Simulation summary

Ti₅Te₈ [C2/m, #12], (111̄) face by DFT (r2SCAN) → surface energy per unit area 0.27 J/m2
MgMnF₆ [R3̄, #148], (011̄2) face by r2SCAN+U → surface energy per unit area 0.43 J/m2
CaLaCrTiO₆ [Pc, #7] by DFT (r2SCAN) → net spin moment 0.00 μ_B/atom
Te17Se12 [P1] by r2SCAN+rVV10 → atomic volume 34.8 Å^3/atom
Ti₅Ga₃O [P6₃/mcm, #193] by r2SCAN+DMFT at 600 K with a fixed double counting → relative DMFT spectral weight of the magnetic ions at the poorer gap edge (taken as 0 for no gap or a gap set by a wide band) 0.00 %
BaSiP2 [I-42d], (101) surface by DFT (r2SCAN) → surface energy per unit area 0.74 J/m2
Hf₂TcZn [Fm3̄m, #225] by DFT (r2SCAN) → net spin moment 0.00 μ_B/atom
EuGa4 [I4/mmm], (112) surface by DFT (r2SCAN) → surface energy per unit area 0.69 J/m2